{"compound": "Bi2Te3 (bismuth telluride)", "system": "two-dimensional crystal, both in-plane lattice constants changed by +1.5%", "method": "DFT (PBE)", "E_vac − E_VBM [eV]": 5.50}
{"compound": "Pt2ZrTiS8", "system": "two-dimensional crystal", "method": "HSEsol", "E_vac − E_VBM [eV]": 6.51}
{"compound": "PbSe (lead selenide)", "system": "two-dimensional crystal, both in-plane lattice constants changed by +4.8%", "method": "LAK", "E_vac − E_VBM [eV]": 5.02}
{"compound": "MoTe2 (molybdenum ditelluride)", "system": "two-dimensional crystal, uniaxial ε = +4.8% along the shortest lattice translation", "method": "DFT (PBEsol)", "E_vac − E_VBM [eV]": 5.00}
{"compound": "Mg2Cd2I5Cl3", "system": "sheet", "method": "DFT (PBE)", "E_vac − E_VBM [eV]": 6.07}
{"compound": "MoS2 (molybdenum disulfide)", "system": "two-dimensional crystal", "method": "HSE06 hybrid DFT", "E_vac − E_VBM [eV]": 6.40}
{"compound": "Sb2Te3 (antimony telluride)", "system": "two-dimensional crystal, both in-plane lattice constants changed by -3%", "method": "r2SCAN meta-GGA", "E_vac − E_VBM [eV]": 4.61}
{"compound": "RuMnCl6", "system": "two-dimensional crystal", "method": "DFT (PBEsol)", "remark": "doubtful", "E_vac − E_VBM [eV]": 6.07}